{"formula": "Cd3F2Br4", "sg": "I4/mmm", "xc": "PET-MAD-S 1.6 (machine-learned potential)", "elastic constant C44 [GPa]": 1.69}
{"formula": "AlBN2", "sg": "#25", "case": "P = 1.5 GPa", "xc": "GLLB-SC", "electron effective mass [m_e]": 0.48}
{"formula": "InGaP2", "sg": "#115", "xc": "SevenNet-l3i5 (machine-learned potential)", "shear modulus (Hill average) [GPa]": 36.54, "Young's modulus (Hill average) [GPa]": 91.97, "elastic constant C11 [GPa]": 117.4, "elastic constant C12 [GPa]": 29.04, "elastic constant C13 [GPa]": 45.07, "elastic constant C33 [GPa]": 98.47}
{"formula": "BaSrHf2O6", "sg": "#38", "xc": "SevenNet-l3i5+D3(BJ) (machine-learned potential)", "remark": "doubtful", "volume [Å³/atom]": 14}